{"formula": "hexagonal tungsten mononitride (WN)", "sg": "P6_3mc", "case": "(10-10) face, 5.0 Å film", "xc": "DFT (PBE)", "remark": "doubtful: it includes the strain energy of another functional's geometry", "surface energy [J/m²]": 1.07}